Computed values

Calculations on tetragonal Ag$_3$Au$_4$Sn (space group I4/mmm, No. 139) with r²SCAN yield a states at the Fermi level of 0.25 per eV per atom.
With r2SCAN+rVV10, we obtain for trigonal Y$_3$As$_2$ (space group P$\bar{3}$m1, No. 164) a states at the Fermi level of 0.44 per eV per atom.
Calculations on Zr5InSn3 (space group P63/mcm) with r²SCAN yield a states at the Fermi level of 0.61 per eV per atom.
Calculations on monoclinic K$_2$U$_2$HfS$_6$ (space group C2/m, No. 12) with r2SCAN+rVV10 yield a states at the Fermi level of 0.078 per eV per atom.